Simulation summary

LaGd3O6 (Pm), N-on-O substitution (site 1 of 6), 1 in 18 | DFT-PBE | substitution energy: 5.26 eV